(-111) facet of monoclinic HfO2 bearing 2.3 terminal and 2.3 bridging hydroxyl (OH) groups per square nanometer, reaction OH* + BuSH → SBu* + H2O (BuSH = butanethiol), 1.31 nm² of surface per supercell | r²SCAN+rVV10 | length of the new Hf-S bond in the product 2.54 Å